DFT results

formula, functional, spacing [Å]
Bi(0001) on Al2O3(0001) (corundum structure), r²SCAN+rVV10, 2.57
Al3Sc(111) on SrF2(111) (fluorite structure), r²SCAN+rVV10, 2.05